compound, symmetry, functional, result
Sr2BiTaO6, C2/m, DFT (r2SCAN), distance to the convex hull 46 meV per atom; cohesive energy E_c 5.84 eV/atom; volumetric mass density 7.43 g/cc; formation enthalpy with spin-orbit coupling -2.702 eV/atom
Sr2Pd4GaAs3, P-4m2, DFT (r2SCAN), Fermi-level DOS projected onto Sr 4d orbitals (per eV per Sr atom) 0.44; Fermi-level DOS projected onto Pd 4d orbitals (per eV per Pd atom) 0.44; Fermi-level DOS projected onto Ga 4s orbitals (per eV per Ga atom) 0.12; Fermi-level DOS projected onto Ga 4p orbitals (per eV per Ga atom) 0.49; Fermi-level DOS projected onto As 4s orbitals (per eV per As atom) 0.056; Fermi-level DOS projected onto As 4p orbitals (per eV per As atom) 0.63
Rb3NpV2Se6, C2/m, r2SCAN+rVV10, magnetic moment per atom 0.67 μB per atom
La5Y4Mg, P4/mmm, DFT (r2SCAN), Drude plasma frequency 2.91 eV; r.m.s. Fermi speed 3.49 ×10⁵ m/s; ρ_0λ product 21.5 ×10⁻¹⁶ Ω m²; min. plasma freq. 0.92 eV; max. plasma freq. 3.51 eV; best-axis ρλ 14.9 ×10⁻¹⁶ Ω m²